r²SCAN+rVV10 gives monoclinic potassium barium indium phosphide (KBaInP2) in C2/m a mass density of 3.86 g/cm³ and an E_coh of 3.38 eV/atom. r²SCAN gives Ta7IrGa2 in P2/m a mass density of 15.77 g/cm³, a formation energy with respect to competing phases of 55 meV per atom, an E_coh of 7.20 eV/atom and a D(EF) of 0.75 per eV per atom. r²SCAN predicts that the monoclinic Li3Ca2PN4(110) surface in P21/m has a γ_surf of 1.1 J/m². r²SCAN gives NaLiF2 in P4/mmm a magnetic moment of 0.0 μB per atom. r²SCAN predicts that hexagonal iridium antimonide (IrSb) in P63/mmc has a mass density of 13.34 g/cm³, a formation energy with respect to competing phases of 95 meV per atom, an E_coh of 5.07 eV/atom and a D(EF) of 0.45 per eV per atom. r²SCAN predicts that the orthorhombic Th4Ge3Bi(010) surface in Cmcm has a r2SCAN energy change on adsorption of NH3 without dissociation of -0.86 eV. r²SCAN predicts that tetragonal Ti2Si2SeS in P4mm has a magnetic moment of 0.0 μB per atom. r²SCAN+U predicts that orthorhombic lanthanum nickel oxide (La4NiO8) in Cmmm has a crystal elongation from the Wulff construction of 1.06, a Wulff shape flatness of 1.04, a Wulff area fraction of the main facet family of 35 %, a Wulff-shape surface energy Σγ_hkl A_hkl/ΣA_hkl of 0.91 J/m², an E_f of a 5 nm nanoparticle of -2.969 eV/atom and a sphericity of the Wulff shape of 0.93. r²SCAN predicts that Hf6AgC4S4 in P2/m has a formation energy from the elements of -1.2 eV/atom. r²SCAN+DMFT on the frontier bands at 600 K, paramagnetic gives monoclinic cesium vanadium selenide (Cs2VSe3) in C2/m (bands: r2scan, kelvin: 600) a long-lived local moment along one axis from paramagnetic DMFT on the frontier bands of 0.0 μB. r²SCAN gives cubic Ni-Nb-In compound Ni2NbIn in Fm-3m a mass density of 9.33 g/cm³, a formation energy with respect to competing phases of 51 meV per atom, an E_coh of 4.74 eV/atom and a D(EF) of 0.54 per eV per atom. r²SCAN gives hexagonal Mg-Cu-Be compound MgCu2Be3 in P6/mmm a magnetic moment of 0.0 μB per atom. a learned potential, on a structure that the potential relaxed and DFT didn't gives triclinic KW5ReSbTe7 in P1 a MLIP-relaxed volume (no DFT relaxation) of 25.13 Å^3/atom, a MLIP formation energy (MLIP-relaxed structure, no DFT relaxation) of -0.102 eV/atom and an energy relative to competing phases from a machine-learning potential, on a geometry optimized with the potential but not with DFT of 127 meV per atom. r²SCAN gives Ca3YO4 in P4/mmm a mass density of 4.13 g/cm³, a formation energy with respect to competing phases of 66 meV per atom, an E_coh of 5.87 eV/atom and a D(EF) of 0.15 per eV per atom. r²SCAN+rVV10 gives LiCuAl2Te4 in I-4 a magnetic moment of 0.0 μB per atom. r²SCAN+rVV10 predicts that orthorhombic Cd14GeTe16 in Pmm2 has a cell volume per atom of 34 Å^3/atom. r²SCAN gives tetragonal Ta-Cu-Au compound Ta5CuAu3 in I4mm a magnetic moment of 0.0 μB per atom. r²SCAN predicts that tetragonal strontium lanthanum vanadium oxide (Sr2LaV2O7) in I4/mmm has a magnetic moment of 0.0 μB per atom. r²SCAN gives the orthorhombic Fe-Cu compound Fe7Cu2(001) surface in Fmmm a γ_surf of 1.8 J/m². r²SCAN+rVV10 predicts that Li4Ho3ScTe8 in P-3m1 has a mass density of 6.03 g/cm³ and a formation energy with respect to competing phases of 3 meV per atom. r²SCAN+rVV10 gives monoclinic Cd4(SH)S3Cl in P21/m a formation energy from the elements of -0.8 eV/atom. the study of doping limits (r²SCAN+rVV10, against HSE06's band edges) predicts that beta-tin selenide in Cmcm has a lowest Fermi level attainable by p-type doping, referenced to the VBM of -0.54 eV. r²SCAN+rVV10 gives CrSn4O11 in P-1 a formation energy from the elements of -1.8 eV/atom. G0W0@HSE06, with spin-orbit coupling where it matters, averaged at 300 K, over all directions predicts that beta-InSe in P63/mmc (start: HSE06, carriers: holes) has a ⟨mh*⟩ (G₀W₀) of 0.32 m_e. Measurements on InSe (hexagonal) find a hole mass of 0.5 m_e (in the basal plane).